DFT results

r2SCAN+rVV10 predicts that tetragonal CoPtSi (P4/nmm) has a formation energy per atom of -0.48 eV atom⁻¹.
PBEsol gives YCuGa2Al4 (P4/mmm) a formation energy per atom of -0.33 eV atom⁻¹.
PBEsol predicts that hexagonal AuInO2 (P63/mmc) has a formation energy per atom of -1.00 eV atom⁻¹.
vdW-DF3-opt2 predicts that tetragonal ZnAgGaPt (P4mm) has a formation energy per atom of -0.14 eV atom⁻¹.
SOGGA gives cubic PdCoSi (F-43m) a formation energy per atom of -0.45 eV atom⁻¹.
r²SCAN gives cubic Mg4Sr3Ba (Im-3m) a formation energy per atom of -0.04 eV atom⁻¹.
r²SCAN gives rhombohedral In2Cu (R-3m) a formation energy per atom of 0.15 eV atom⁻¹.
LDA gives Ca3InO (Pm-3m) a formation energy per atom of -1.63 eV atom⁻¹.
MACE-MPA-0 (machine-learned potential) gives rhombohedral AlNaTe2 (R-3m) a formation energy per atom of -0.63 eV atom⁻¹.
LDA gives orthorhombic Ga3AlCa4O10 (Fmm2) (remark: doubtful: it includes the strain energy of another functional's geometry) a formation energy per atom of -2.84 eV atom⁻¹.
PET-OMAD-S (machine-learned potential) gives tetragonal Hg2Zr3Hf (P4mm) a formation energy per atom of -0.23 eV atom⁻¹.
HSE06 gives monoclinic Lu4TeS5 (Pm) a formation energy per atom of -2.08 eV atom⁻¹.
PBEsol gives hexagonal AuCaSb (P63mc) a formation energy per atom of -0.84 eV atom⁻¹.
r2SCAN+rVV10 predicts that rhombohedral AlNiSr2 (R3m) has a formation energy per atom of -0.15 eV atom⁻¹.
r2SCAN+D4 predicts that cubic In8P7As (F-43m) has a formation energy per atom of -0.37 eV atom⁻¹.
r²SCAN gives orthorhombic IrSr2Ge (Amm2) a formation energy per atom of -0.55 eV atom⁻¹.
r²SCAN gives triclinic Rb2Sb2STe2Se (P1) a formation energy per atom of -0.71 eV atom⁻¹.
HSE06 gives orthorhombic TiLiKRbOF5 (Imm2) a formation energy per atom of -3.18 eV atom⁻¹.
r²SCAN gives AlTa2C MAX phase a formation energy per atom of -0.62 eV atom⁻¹.
LDA predicts that rhombohedral ScSbNi2O6 (R3) (remark: not the ground state; doubtful: it includes the strain energy of another functional's geometry) has a formation energy per atom of -1.79 eV atom⁻¹.
SCAN predicts that CaFe2As2 (P-3m1) (remark: not the ground state; doubtful: it includes the strain energy of another functional's geometry) has a formation energy per atom of -0.53 eV atom⁻¹.
LDA predicts that RbAlTe2 (I4/mcm) has a formation energy per atom of -0.80 eV atom⁻¹.
WC predicts that orthorhombic Ga5As3Sb2 (Imm2) has a formation energy per atom of -0.23 eV atom⁻¹.
PBEsol predicts that tetragonal Li4Cs4Te3S (I4mm) has a formation energy per atom of -1.11 eV atom⁻¹.
PBEsol predicts that monoclinic YRb2SbTe4 (P2/m) has a formation energy per atom of -0.95 eV atom⁻¹.
HSE06 predicts that Pt2Pd2In (Immm) has a formation energy per atom of -0.37 eV atom⁻¹.
PET-OMAD-S (machine-learned potential) gives monoclinic TiNbSi4 (C2/m) a formation energy per atom of -0.52 eV atom⁻¹.
r²SCAN gives hexagonal SnCr3Ge2 (P6/mmm) a formation energy per atom of 0.25 eV atom⁻¹.
PBEsol predicts that trigonal WMoLiCs3O8 (P3m1) has a formation energy per atom of -2.17 eV atom⁻¹.
r²SCAN predicts that trigonal Mo2TiSe6 (P3m1) (remark: doubtful: it includes the strain energy of another functional's geometry) has a formation energy per atom of -0.87 eV atom⁻¹.
HSE06 gives hexagonal Ga3PdPt2Mg3 (P-62m) a formation energy per atom of -0.75 eV atom⁻¹.
PBEsol+D3(BJ) gives orthorhombic H5NBr2 (Imm2) a formation energy per atom of -0.77 eV atom⁻¹.